[LAK on r2SCAN geometries] amorphous oxide with a metal composition of In:Ga:Zn = 2:3:1, O atom (bonded to 4 Ga; 2.54 Å from the defect) at an O vacancy holding two H (charge 0; as two H on metals; the missing O was bonded to 1 In, 2 Ga and 1 Zn; nearest metals Ga at 2.0 Å, Ga at 2.2 Å, In at 2.3 Å, Zn at 2.8 Å and Ga at 3.4 Å) (remark: such values missed their lab check; a learned potential made the glass): electric quadrupole coupling constant C_Q of the O-17 nucleus = 3.47 MHz
[B3LYP-D4/C-PCM] first transition state in the aqueous cleavage of the Si-C bond of SiH-CH2 at a corner of the cage Si4(CH2)6, whose other corners bear H (a cluster model of SiC) by HF, 3 further explicit waters, etchant at 1 mol/L, direct path with no adduct; at this point: 2 H transfers: Si–C distance to the leaving group = 1.959 Å, magnitude of the imaginary vibrational frequency = 249 cm-1
[HSE06] missing O atom with 2 H atoms added, near the boundary of monoclinic HfO2(001) on amorphous SiO2, interface 1, 5.9 Å deep in the monoclinic HfO2 (remark: one site in one model; a metastable level; the passivant doesn't stay bonded at the defect; its depth differs with its charge; this method missed its lab check): E(+3/+2) − Ev, m-HfO2 = 0.02 eV
[HISS] a Si dangling bond (backed by two Si and one Ge) with N in place of the Si near the interface of HfO2/SiO2 on Si0.5Ge0.5(001) strained to Si, 0.6 Å into the Si0.5Ge0.5 from interface 1, the upper (001) face of Si0.5Ge0.5 against SiO2 (remark: one site in one model; not checked against measurements): passivation reaction energy (negative if exothermic) exchanging atoms with N2 molecules and Si (Fermi level at mid-gap of Si0.5Ge0.5) = 0.03 eV
[r2SCAN+rVV10] metal-ferroelectric-metal stack of (001)-oriented P4mm KNbO3 and Ir(001) electrodes at zero bias, 16 cation planes thick, ending in NbO2 below and KO above, fcc Ir strained to fit the film, abrupt single-domain model, polarized toward the top interface, reached by spontaneous reversal from the opposite polarity, at the interface that the polarization points toward (remark: not checked against measurements): distance along the interface normal from the film's last cations to the 1st electrode layer = 2.63 Å, intralayer buckling of the electrode's 1st layer = 0.25 Å, area-normalized Bader charge of the adjacent half-electrode = 0.49 e/nm², mean Bader charge q_Bader of the film's outermost O = -1.11 e, maximum O–cation rumpling at the film's termination (positive for O outward) = 0.25 Å
[r2SCAN] Si (silicon) in Fd-3m, interstitial chlorine atom at a 90° Shockley partial dislocation, Burgers vector 1/6⟨112⟩, line along ⟨110⟩, glide plane (111), core structure: glide set, with the single-period reconstruction, one defect per 15.4 Å of line: dNN(Cl) at the dislocation core, q = +1 = 2.17 Å, net atomic charge of Cl at the dislocation core from Löwdin population analysis, charge state +1 = 0.00 e, lowest-energy site to core center distance (q = +1) = 1.2 Å, excess Voronoi cell volume in the defect-free core at its preferred segregation site (charge state +1) = 1.2 %
[detailed balance with unit sticking on rev-vdW-DF2] AlCpCl2 adsorbed on Al-terminated NiAl(100) (remark: this method missed its lab check on binding energies; an adsorbate's ring lies on the surface, and has nearly left its metal; some starts fell apart, so it may be short-lived): lg(k_des/s⁻¹) at T = 200 °C = -15.6, lg(k_des/s⁻¹) at T = 300 °C = -9.6, lg(k_des/s⁻¹) at T = 400 °C = -5.3
[PBEsol] ZnInGaO4 (indium gallium zinc oxide) in R3m, Gd-on-Zn substitution (GdZn), ordered model, q = +1 (remark: its small supercell probably lowers the symmetry): interatomic separation r(Gd-O) for the 2 O atoms closest to Gd = 2.15 Å, stretching force constant between gadolinium and each of its 2 nearest oxygen atoms = 10.2 eV/Å², d(Gd–O) for the 3rd–4th nearest O atoms = 2.16 Å, Gd–O stretching force constant for the 3rd to 4th nearest O atoms = 9.8 eV/Å², distance between Gd and its 5th closest O neighbour = 2.42 Å, Gd–O stretching force constant for the 5th nearest O atom = 1.8 eV/Å²
[PBEsol] Pt diffusion along the coincidence interface of Cu(111) with N-terminated WC-type TaN(0001), matched at 4:3 surface cells, rotated by 30°, TaN strained by -0.6% and -0.6% (remark: the same calculation in r2SCAN missed its lab check; an idealized interface): relative stability of substitutional Pt (energy above the lowest-energy Pt state there) = 0.00 eV, energy of the Pt–vacancy pair on the Cu lattice sites above the Pt ground-state configuration there = 0.48 eV
[HSE06] cobalt substituting for tungsten next to one hydrogen adatom in free-standing monolayer 2H-WSe2 (remark: such sites, shapes and spins missed their lab check): dNN(Co–Se), q = -1 = 2.31 Å, Bader partial charge on the Co atom, cell charge -1 = 0.42 e, dNN(H–Se), q = -1 = 1.49 Å, elevation of the hydrogen atom above the sheet's outer plane of atoms with charge -1 = 1.18 Å, Bader partial charge on the H atom, cell charge -1 = -0.11 e, total magnetic moment (spin only) in charge state -2 = 0.0 μB
[r2SCAN] oxygen vacancy near the a-La2O3/a-HfO2 interface, z = 0.4 Å into a-HfO2 (z = 0 at interface 2), bonding neighbors: 3 Hf, 1 La (remark: one site in one model; shallow levels aren't counted; a lower structure may be missing): stable charge state at the a-La2O3 VBM = 2 e, equilibrium charge state at EF = EC in a-La2O3 = -2 e
[HSE06] InAl3As4 in P-43m, Na on In's site, an ordered alloy (remark: not converged with the cell's size): zero-phonon line (ZPL) for electron capture at q = -1 = 1.31 eV, reorganisation energy λ for electron capture by a centre of charge -1 = 0.36 eV, average phonon energy for electron capture in charge state -1 = 30 meV, HR factor S, lower limit (e⁻ capture, charge state -1) = 12.0, classical nonradiative multiphonon (NMP) barrier for electron capture in charge state -1 = 0.63 eV, vertical emission energy for radiative electron capture by the -1 state = 0.95 eV